Calculated properties

1. Mg2WMo2O8 (magnesium tungsten molybdenum oxide) (Cmc21): r²SCAN with independent particles and HSE06's gap electronic permittivity by independent particles 6.06, Abbe number 7.7, spread of the onset of absorption between polarisations 0.34 eV, limiting solar efficiency of a film 500 nm thick 7.0 %, absorption coefficient at 589 nm 0.00 per μm
2. NaNO3 (Ama2): DFT-HSE06 theoretical least direct gap 5.29 eV
3. YTeCl (P4/nmm): DFT-r2SCAN volume 26 Å³/atom
4. TlSmO2 (thallium samarium oxide) (R-3m): r²SCAN+rVV10 volume 18 Å³/atom
5. NaDyPb2 intermetallic (P4/mmm): PBEsol, harmonic lowest optical phonon at Γ (negative if imaginary) by PBEsol 45 cm⁻¹, highest phonon at Γ without the LO shift by PBEsol 143 cm⁻¹, lowest phonon among the waves that double the cell (negative if imaginary) by PBEsol 15 cm⁻¹, most imaginary phonon (negative, or 0 if there is none) by PBEsol 0 cm⁻¹, top of the phonon spectrum by PBEsol 162 cm⁻¹, mean phonon frequency by PBEsol 81 cm⁻¹
6. Ca2(CO3)I2 (P321): DFT-r2SCAN volume 25 Å³/atom
7. Y3Pd (Pnma): DFT-r2SCAN width of the hyperbolic range of photon energy 0.00 eV, chroma C* 3, lightness L* 79, redness a* 0.00, yellowness b* 3, least plasma energy over polarisations 1.49 eV
8. PbHfO3 (lead hafnium oxide) (P4/mbm): DFT-HSE06 net moment 0.0 μB/atom